{"compound": "wurtzite GaN", "space_group": "P6₃mc", "system": "V_N–Ca_Ga complex, charge +1, spin 1/2, about Cs symmetry, nucleus: Ga with 3 N at 1.88 to 1.90 Å, with the most spin, mean of 2 alike", "method": "r²SCAN on HSE06 geometries", "remark": "the isotropic part lacks core polarization; in a test radical the isotropic part was over 25% off the all-electron value", "isotropic ⁶⁹Ga hyperfine coupling a [MHz]": 125, "axial ⁶⁹Ga hyperfine coupling b (A∥ = a + 2b) [MHz]": 35.5}
{"compound": "ZB GaAs", "system": "point defect Taᵢ, charge +1, spin 1, about C3v symmetry, nucleus: Ga with 4 As at 2.39 to 2.61 Å and 1 Ta at 2.52 Å, 2.52 Å from the atom with the most spin", "method": "r²SCAN on HSE06 geometries", "remark": "the isotropic part lacks core polarization; in a test radical the isotropic part was over 25% off the all-electron value", "isotropic ⁶⁹Ga hyperfine coupling a [MHz]": -118, "axial ⁶⁹Ga hyperfine coupling b (A∥ = a + 2b) [MHz]": -0.69}
{"compound": "HfZrO₄", "space_group": "Pc", "system": "Ga_Hf–Al_Hf complex, polar orthorhombic phase, Hf and Zr in alternate (001) planes, charge -1, spin 1/2, about C1 symmetry, nucleus: Ga with 4 O at 1.90 to 1.96 Å, part of the defect, 2.76 Å from the atom with the most spin", "method": "DD-PBE0 on HSE06 geometries", "remark": "this charge is never the stable one; the isotropic part lacks core polarization", "isotropic ⁶⁹Ga hyperfine coupling a [MHz]": -14.2, "axial ⁶⁹Ga hyperfine coupling b (A∥ = a + 2b) [MHz]": 0.46}
{"compound": "zinc-blende GaP", "space_group": "F4̄3m", "system": "V_Ga–N_P complex, charge -2, spin 1/2, about C1 symmetry, nucleus: Ga with 4 P at 2.37 to 2.41 Å, 5.58 Å from the atom with the most spin", "method": "r²SCAN on HSE06 geometries", "remark": "the isotropic part lacks core polarization; in a test radical the isotropic part was over 25% off the all-electron value", "isotropic ⁶⁹Ga hyperfine coupling a [MHz]": 37.8, "axial ⁶⁹Ga hyperfine coupling b (A∥ = a + 2b) [MHz]": 8.41}
{"compound": "β-Ga₂O₃", "space_group": "C2/m", "system": "point defect Li_Ga, charge +1, spin 3/2, on the Ga site with 4 O at a mean 1.84 Å, about Cs symmetry, nucleus: Ga with 6 O at 1.93 to 2.06 Å, 4.39 Å from the atom with the most spin, mean of 2 alike", "method": "PBEsol on HSE06 geometries", "remark": "the ground state is unsure; the isotropic part lacks core polarization", "isotropic ⁶⁹Ga hyperfine coupling a [MHz]": -19.6, "axial ⁶⁹Ga hyperfine coupling b (A∥ = a + 2b) [MHz]": -0.19}
{"compound": "α-Al₂O₃", "space_group": "R3̄c", "system": "Ga_Al–C_O complex, charge 0, spin 1, about C1 symmetry, nucleus: Ga with 1 C at 1.90 Å and 5 O at 1.90 to 2.11 Å, part of the defect, 1.9 Å from the atom with the most spin", "method": "DD-PBE0 on HSE06 geometries", "remark": "the isotropic part lacks core polarization", "isotropic ⁶⁹Ga hyperfine coupling a [MHz]": -44.9, "axial ⁶⁹Ga hyperfine coupling b (A∥ = a + 2b) [MHz]": 6.42}
{"compound": "monoclinic ZrO₂", "space_group": "P2₁/c", "system": "Hf_Zr–Ga_Zr complex, charge 0, spin 1/2, about C1 symmetry, nucleus: Ga with 6 O at 1.91 to 2.17 Å, part of the defect, 2.17 Å from the atom with the most spin", "method": "HSE06 hybrid DFT", "remark": "a lower, rearranged state exists; the isotropic part lacks core polarization", "isotropic ⁶⁹Ga hyperfine coupling a [MHz]": -40.0, "axial ⁶⁹Ga hyperfine coupling b (A∥ = a + 2b) [MHz]": -0.72}